DFT-LDA predicts that Li2InCd (Fm-3m) (at 2 GPa) has a bulk modulus K of 56 GPa.